Calculated properties

In₂Ir₂Ca (I4/mmm), initial space group I4/mmm | MACE-MPA-0 (machine-learned potential) | energy relative to the Fmmm structure 0.000 meV/atom